DFT results

Compound	Symmetry	Case	Theory	Result
orthorhombic GeO4Ti	Cmmm	(010) in-plane biaxial strain of -0.5%	DFT (PBEsol)	volume 9.8 Å³ per atom
HgZn2SeTe2	P3m1	+4.5% biaxial strain in the (10-10) plane, other dimensions held	rSCAN	calculated smallest direct gap 0.185 eV
AlBO3	R-3c	on the lattice of GaBO3	PET-OMat-S (machine-learned potential)	elastic constant C44 65.03 GPa; Poisson's ratio (Hill average) 0.210; longitudinal speed of sound in a polycrystal 8.947 km/s; transverse speed of sound in a polycrystal 5.421 km/s; elastic Debye temperature 859.8 K
monoclinic CoIrNi2Si4	Pm	-	DFT (PBEsol)	volume 12.4 Å³ per atom